DFT-PBEsol predicts that orthorhombic CoPd$_{2}$ [Cmcm] (FM configuration) has a mean density of states in a window of roughly ±0.4 eV centred on E$_{F}$ of 1.159 states/eV per atom, a spin polarisation of the electronic states near the Fermi level of -63.89 % and a largest local magnetic moment (spin contribution) of 2.050 μB.